According to CCSD(T)//PBE0-D3(BJ), the gas-phase reaction cyclo[CH2CH2CHCHCHCHCHCH] → cyclo[CCHCH2CHCHCHCHCH] + H2 (remark: not checked against measurements; a species has a lower, rearranged form) has a Δ_rH(298 K) of 117.9 kJ mol⁻¹.

At the PBEsol at r²SCAN's lattice level, the vacancy-silicon pair (v_{Sb}–Si_{Sb}) in zinc-blende GaSb (charge 0, C1 symmetry, local vibrational mode: the 2nd highest of 3) shows a harmonic mode frequency ω (64-site supercell, Brillouin zone sampled at one point) of 355 cm^-1.

According to HSE06 hybrid DFT, arsenic vacancy near the Al2O3/In0.5Ga0.5As(110) interface (IF 1, upper (110) In0.5Ga0.5As face against Al2O3, depth 3.1 Å in In0.5Ga0.5As, NN: 2 Ga, 2 In) (remark: one site in one model; one charge is only metastable; not converged with the cell's size; this method missed its lab check) has a trap energy E_T − E_V for the +2/+1 transition, with respect to the a-Al2O3 valence band of 3.75 eV and a thermodynamic transition level (+2/+1), energy below the conduction band minimum of amorphous Al2O3 of 1.68 eV.

At the LAK on r²SCAN geometries level, a Ga atom (bonded to 4 O at 1.80 to 1.98 Å) in amorphous In-Ga-Zn oxide (In:Ga:Zn = 1:4:1) (defect-free, quenched sample 6) (remark: such values missed their lab check; a learned potential made the glass) shows a gallium-71 quadrupolar coupling C_Q of 28.8 MHz.